Calculated properties

Q: What does CHGNet 0.3.0+D3(BJ) (machine-learned potential) give for selenious anhydride (SeO2) in Pmc21, no. 26 (+2% biaxial strain in the (010) plane) (remark: doubtful: it relaxed to a cell whose proportions differ from the given one's by over 8%)?
A: The energy relative to the unstrained cell is 2.293 meV/atom and the mean in-plane stress, positive in tension is 1.046 GPa.

Q: What does PET-OMat-S (machine-learned potential) give for Co8AgNiPt2 in P2/m, no. 10 (+2% uniaxial strain along [010])?
A: The energy relative to the unstrained cell is 1.766 meV/atom and the uniaxial stress, positive in tension is 2.324 GPa.

Task: estimate the Stillinger-Weber (force field) result for ordered ZnS0.5Se0.25Te0.25 in P3m1, no. 156 (-2% uniaxial strain along [0001]).
Answer: energy relative to the unstrained cell 2.947 meV/atom and uniaxial stress, positive in tension -2.050 GPa

Task: estimate the PET-OMat-S (machine-learned potential) result for CdCu7 in Fm-3m, no. 225 (+1.5% uniaxial strain along [001]).
Answer: energy relative to the unstrained cell 0.550 meV/atom and uniaxial stress, positive in tension 0.922 GPa

Q: What does MACE-MPA-0 (machine-learned potential) give for Pd5Mn in Amm2, no. 38 (+1.5% uniaxial strain along [100], other dimensions held)?
A: The energy relative to the unstrained cell is 2.619 meV/atom and the uniaxial stress, positive in tension is 3.538 GPa.

Task: estimate the r²SCAN result for ordered In0.2Ga0.6Al0.2Sb in Cm, no. 8 (-1.5% uniaxial strain along [1-100]).
Answer: energy relative to the unstrained cell 1.808 meV/atom and uniaxial stress, positive in tension -1.236 GPa

Q: What does r²SCAN give for C13H11Br2N2Sb in Cm, no. 8 (+2% biaxial strain in the (001) plane)?
A: The energy relative to the unstrained cell is 0.364 meV/atom and the mean in-plane stress, positive in tension is 0.205 GPa.

Q: What does r²SCAN give for Mo3Ti4 in C2/m, no. 12 (+1.5% biaxial strain in the (100) plane)?
A: The energy relative to the unstrained cell is 4.153 meV/atom and the mean in-plane stress, positive in tension is 2.904 GPa.

Task: estimate the PBEsol result for dicalcium stannate (Ca2SnO4) in Pbam, no. 55 (+1% biaxial strain in the (100) plane).
Answer: energy relative to the unstrained cell 1.923 meV/atom and mean in-plane stress, positive in tension 2.538 GPa

Task: estimate the r2SCAN+SOC result for Sn3Pb3S4Se2 in P3m1, no. 156 (-2% uniaxial strain along [11-20]) (remark: doubtful: the cells may differ in a second way, such as a distortion that only some of them made, so their differences needn't come from the stated change).
Answer: energy relative to the unstrained cell 1.000 meV/atom

Q: What does optB88-vdW give for ordered CrS1.5Se0.5 in P3m1, no. 156 (+1% biaxial strain in the (0001) plane)?
A: The energy relative to the unstrained cell is 2.476 meV/atom and the mean in-plane stress, positive in tension is 2.231 GPa.

Q: What does PBEsol give for Ga6Co5V in Immm, no. 71 (+3% biaxial strain in the (010) plane) (remark: doubtful)?
A: The energy relative to the unstrained cell is 11.55 meV/atom.

Task: estimate the PBEsol result for monoclinic yttrium orthoniobate (-0.75% biaxial strain in the (010) plane).
Answer: energy relative to the unstrained cell 1.586 meV/atom and mean in-plane stress, positive in tension -2.675 GPa

Q: What does PET-OMat-S (machine-learned potential) give for pyrite-type SiN2 (-2.4% uniaxial strain along [001])?
A: The energy relative to the unstrained cell is 9.314 meV/atom and the uniaxial stress, positive in tension is -17.06 GPa.

Task: estimate the LDA result for Sc6AsN5 in P31m, no. 157 (+1% biaxial strain in the (0001) plane, other dimensions held) (remark: doubtful: it relaxed to a cell whose proportions differ from the given one's by over 8%).
Answer: energy relative to the unstrained cell 3.075 meV/atom and mean in-plane stress, positive in tension 3.241 GPa

Q: What does CHGNet 0.3.0 (machine-learned potential) give for Cu5Sn2S7 in C2, no. 5 (+1.2% biaxial strain in the (100) plane)?
A: The energy relative to the unstrained cell is 0.609 meV/atom and the mean in-plane stress, positive in tension is 0.407 GPa.

Task: estimate the PBEsol result for monoclinic copper germanium sulphide (-3% biaxial strain in the (100) plane) (remark: doubtful: two programs disagree under PBEsol).
Answer: energy relative to the unstrained cell 17.91 meV/atom

Q: What does PBEsol give for ordered Ba0.5Sr0.5ZrAs2O8 in C2/m, no. 12 (+2.4% shear strain between [010] and [001])?
A: The energy relative to the unstrained cell is 0.765 meV/atom and the shear stress is 0.661 GPa.

Q: What does PBEsol give for WMoZrO8 in Cm, no. 8 (+1.5% uniaxial strain along [010])?
A: The energy relative to the unstrained cell is 1.149 meV/atom and the uniaxial stress, positive in tension is 1.394 GPa.

Task: estimate the PET-OMAD-S (machine-learned potential) result for CuSn2As3 in Cc (+3% shear strain between [100] and [010]).
Answer: energy relative to the unstrained cell 1.819 meV/atom and shear stress 0.778 GPa

Q: What does PET-OMat-S (machine-learned potential) give for RhCo5Mo2 in Amm2, no. 38 (+3% biaxial strain in the (010) plane)?
A: The energy relative to the unstrained cell is 27.41 meV/atom and the mean in-plane stress, positive in tension is 11.61 GPa.

Task: estimate the PET-OMAD-S (machine-learned potential) result for ZnScInO4 in R3m, no. 160 (+2% biaxial strain in the (0001) plane).
Answer: energy relative to the unstrained cell 9.063 meV/atom and mean in-plane stress, positive in tension 5.512 GPa

Task: estimate the PBEsol result for ScCs2I5 in P4/mmm, no. 123 (+1.5% uniaxial strain along [001]).
Answer: energy relative to the unstrained cell 1.004 meV/atom and uniaxial stress, positive in tension 0.459 GPa

Q: What does r²SCAN give for Al2GaPAs2 in Imm2, no. 44 (-3% biaxial strain in the (100) plane, other dimensions held)?
A: The energy relative to the unstrained cell is 26.31 meV/atom and the mean in-plane stress, positive in tension is -6.720 GPa.

Q: What does PET-OMAD-S+D3(BJ) (machine-learned potential) give for diarsenic triselenide (As2Se3) in C2/m, no. 12 (+2% uniaxial strain along [010], other dimensions held)?
A: The energy relative to the unstrained cell is 2.541 meV/atom and the uniaxial stress, positive in tension is 1.896 GPa.

Task: estimate the PBEsol result for Ba2RhPdSn4 in Amm2 (+3% biaxial strain in the (100) plane, other dimensions held).
Answer: energy relative to the unstrained cell 16.39 meV/atom and mean in-plane stress, positive in tension 3.240 GPa

Q: What does r²SCAN give for HfCu2SSe2 in C2/m, no. 12 (-1.2% uniaxial strain along [010])?
A: The energy relative to the unstrained cell is 0.981 meV/atom and the uniaxial stress, positive in tension is -1.216 GPa.

Task: estimate the Stillinger-Weber (force field) result for Hg2CdS2Se in R3m, no. 160 (-2.25% biaxial strain in the (0001) plane, other dimensions held).
Answer: energy relative to the unstrained cell 12.46 meV/atom and mean in-plane stress, positive in tension -3.556 GPa

Q: What does EAM (force field) give for purple plague (gold dialuminide) (+2% biaxial strain in the (111) plane, other dimensions held)?
A: The energy relative to the unstrained cell is 4.975 meV/atom and the mean in-plane stress, positive in tension is 1.951 GPa.

Task: estimate the MACE-MPA-0 (machine-learned potential) result for Mo5NbTi in Fmm2, no. 42 (-0.5% uniaxial strain along [010]).
Answer: energy relative to the unstrained cell 0.266 meV/atom and uniaxial stress, positive in tension -1.052 GPa

Task: estimate the r²SCAN result for Fe5Si in P-62m (+1% biaxial strain in the (0001) plane) (remark: doubtful).
Answer: energy relative to the unstrained cell 1.885 meV/atom and mean in-plane stress, positive in tension 2.531 GPa

Task: estimate the rVV10 result for C18H12N4 in P-1 (+3% biaxial strain in the (001) plane).
Answer: energy relative to the unstrained cell 0.893 meV/atom and mean in-plane stress, positive in tension 0.417 GPa